gas-phase dissociation ZnMe(hfac)⁺ → ZnMe + hfac⁺ (rearranged), hfac: hexafluoroacetylacetonato by ωB97M-V//ωB97X-D3(BJ) (remark: not checked against measurements) → energy change on dissociation at 0 K 4.94 eV
reaction WClBr3⁺(g) → WBr3⁺(g) + Cl(g) by ωB97M-V//ωB97X-D3(BJ) (remark: not checked against measurements; a ground state's spin is unsure) → energy change on dissociation at 0 K 3.89 eV
gas-phase dissociation Zn(OH)(Me-amd)⁺ → Zn(OH)⁺ + Me-amd, Me-amd: N,N'-dimethylacetamidinato by ωB97M-V//ωB97X-D3(BJ) (remark: not checked against measurements) → energy change on dissociation at 0 K 4.65 eV
reaction La(SiH3)Cl2⁺(g) → LaCl2⁺(g) + SiH3(g) by ωB97M-V//ωB97X-D3(BJ) (remark: not checked against measurements) → energy change on dissociation at 0 K 0.60 eV
gas-phase dissociation TiF4(NMe3)⁻ → TiF3(NMe3)⁻ + F by ωB97M-V//ωB97X-D3(BJ) (remark: not checked against measurements; a ground state's spin is unsure; spin-contaminated) → energy change on dissociation at 0 K 6.57 eV
gas-phase fragmentation of the CrOBr3⁻ anion to O⁻ and neutral CrBr3 by ωB97M-V//ωB97X-D3(BJ) (remark: not checked against measurements; unsure, as CCSD(T) disagrees) → energy change on dissociation at 0 K 6.80 eV
gas-phase dissociation TaCl2(OEt)⁻ → TaCl2 + OEt⁻ by ωB97M-V//ωB97X-D3(BJ) (remark: not checked against measurements; a ground state's spin is unsure) → energy change on dissociation at 0 K 4.33 eV
the gas-phase dissociation FeMe⁺ → Fe⁺ + CH3 by ωB97M-V//ωB97X-D3(BJ) (remark: not checked against measurements; unsure, as CCSD(T) disagrees; a ground state's spin is unsure) → energy change on dissociation at 0 K 2.76 eV
fragmentation pathway [MoFCl5]⁺ → MoCl5 + [F]⁺ (gas phase) by ωB97M-V//ωB97X-D3(BJ) (remark: not checked against measurements) → energy change on dissociation at 0 K 9.85 eV
gas-phase dissociation HfCp2F2⁻ → HfCp2F + F⁻ by ωB97M-V//ωB97X-D3(BJ) (remark: not checked against measurements; more diffuse functions might bind the anion more; the ion is at best metastable; a dipole-bound anion wouldn't show in this basis) → energy change on dissociation at 0 K 2.68 eV
gas-phase dissociation PH2(SiMe3)⁺ → PH2⁺ + SiMe3 by ωB97M-V//ωB97X-D3(BJ) (remark: not checked against measurements) → energy change on dissociation at 0 K 4.68 eV
gas-phase dissociation Zr(NMe2)(OH)2⁻ → Zr(OH)2 + NMe2⁻ by ωB97M-V//ωB97X-D3(BJ) (remark: not checked against measurements; a ground state's spin is unsure; more diffuse functions might bind the anion more) → energy change on dissociation at 0 K 3.75 eV